Computed values

Calculations on cubic Ca3LaSb3 in P2_13 with r²SCAN+rVV10 yield an EFG Vzz (La) of -3.74 ×10²¹ V/m², an asymmetry parameter of the electric field gradient at La of 0.00, a size of the La NMR quadrupolar coupling CQ of 18.6 MHz, a frequency of the uppermost La NQR line of 3.99 MHz, an EFG Vzz (Sb) of 7.18 ×10²¹ V/m² and an asymmetry parameter of the electric field gradient at Sb of 0.86.

Calculations on Er(SeO3)F in P21/c with DFT (r2SCAN) (remark: 4f levels left out) yield a band gap pressure coefficient of -5.1 meV/GPa, a calculated band gap volume deformation potential of 0.36 eV, a calculated direct-gap volume deformation potential aV of 0.54 eV and an incompressibility K of 71.0 GPa.

Calculations on CuSc6Se5 in C2/m with DFT (r2SCAN) yield an elastic constant C44 of 62.5 GPa, an elastic constant C55 of 62.0 GPa, an elastic constant C66 of 51.7 GPa, an elastic constant C15 of -13.7 GPa, an elastic constant C25 of 14.6 GPa and an elastic constant C35 of -0.4 GPa.

With DFT (r2SCAN), we obtain for rhombohedral Pd3Ag2Sb2 in R-3m a mean atomic volume of 18.3 A^3/atom.

With DFT (r2SCAN), we obtain for Sr2PbO4-type cadmium orthostannate an elastic constant C44 of 59.3 GPa, an elastic constant C55 of 26.5 GPa and an elastic constant C66 of 65.2 GPa.

Calculations on FeP3O9 in P212121 with r²SCAN+U yield a mean Bader basin volume V_Bader of Fe of 7.5 Å^3, a mean Bader basin volume V_Bader of P of 2.8 Å^3 and a mean Bader basin volume V_Bader of O of 15.2 Å^3.

With DFT (r2SCAN), we obtain for orthorhombic Sc4PtAu3 in Pmmm (remark: metallic, and in good metals electrons carry most of the heat) a bulk-to-shear modulus ratio of 2.94, a longitudinal wave velocity of 4.12 km/s, a vt of 1.99 km/s, a mean sound speed of 2.24 km/s, a characteristic Debye temperature Θ of 250 K and a minimum lattice thermal conductivity of 0.63 W m-1 K-1.

Calculations on monoclinic CsHgCdF6 in C2/m with DFT (r2SCAN) yield a size of the spin moment per mercury atom with spin-orbit interaction included of 0.30 μB.

With DFT (r2SCAN), we obtain for rhombohedral barium fluorogermanate in R-3m a number of 2p electrons per fluorine atom in filled states of 5.7 and an occupied F 2p band centre relative to the VBM of -1.74 eV.

With DFT (r2SCAN), we obtain for PuCo2Si2 in I4/mmm a ratio of absorption cross-section to particle volume for a small sphere suspended in water at wavelengths of 400 to 700 nm of 17 μm²/μm³ and a ratio of absorption cross-section to particle volume for a small sphere suspended in water at wavelengths of 700 to 1350 nm of 4.0 μm²/μm³.

With hybrid DFT (HSE06), we obtain for monoclinic Sr2LaV3O9 in C2/m a maximum magnitude of the atomic-sphere moment μ(V) of 1.38 μB.

Calculations on orthorhombic LaNiSn in Pnma with DFT (r2SCAN) yield a Drude plasma energy ħΩ_p of 2.64 eV, a √⟨v_F²⟩ of 3.00 ×10⁵ m/s, an interconnect figure of merit ρλ of 23.0 ×10⁻¹⁶ Ω m², an ωp,min of 2.18 eV, an ωp,max of 2.85 eV and a resistivity–mean free path product along the best axis of 18.8 ×10⁻¹⁶ Ω m².